Calculated properties

monoclinic NbW$_4$ (C2/m, no. 12) / DFT (PBEsol) / electronic DOS in a window of about ±0.2 eV centered on the Fermi energy: 0.398 states/eV per atom / Voigt–Reuss–Hill shear modulus: 138.8 GPa / Hill Young's modulus E$_H$: 359.8 GPa / VRH Poisson's ratio: 0.296 / longitudinal sound velocity v$_l$ (polycrystalline): 5.276 km/s / transverse wave speed c$_T$ in a polycrystalline solid: 2.839 km/s
monoclinic Zr$_8$CN$_2$(001) slab (C2/m, no. 12), t$_{film}$ = 14.6 Å / vdW-DF2 / electronic DOS in a window of about ±0.2 eV centered on the Fermi energy: 0.940 states/eV per atom
rhombohedral Zr$_2$AlN(11$\bar{2}$0) slab (R$\bar{3}$m, no. 166), t$_{film}$ = 6.4 Å / optPBE-vdW / electronic DOS in a window of about ±0.2 eV centered on the Fermi energy: 0.631 states/eV per atom
WCoGe (P-62m), (10-10) surface, 20.7 Å film / DFT-LDA / electronic DOS in a window of about ±0.2 eV centered on the Fermi energy: 1.261 states/eV per atom / spin polarisation near the Fermi level: -17.74 % / maximum local spin moment: 1.120 μB
RuNiAl (Cmcm), (001) surface, 9.4 Å film / DFT-LDA / electronic DOS in a window of about ±0.2 eV centered on the Fermi energy: 1.057 states/eV per atom
orthorhombic Nb$_2$RhAu$_2$(110) slab (Immm, no. 71), t$_{film}$ = 9.3 Å / r²SCAN+SOC / electronic DOS in a window of about ±0.2 eV centered on the Fermi energy: 0.818 states/eV per atom
L12 TiIr3 (Pm-3m) / optB88-vdW / electronic DOS in a window of about ±0.2 eV centered on the Fermi energy: 0.706 states/eV per atom / average Fermi velocity: 4.788 10⁵ m/s
Ca6Mg2O (Fm-3m), (111) surface, 17.5 Å film / HSE06 hybrid DFT / electronic DOS in a window of about ±0.2 eV centered on the Fermi energy: 0.661 states/eV per atom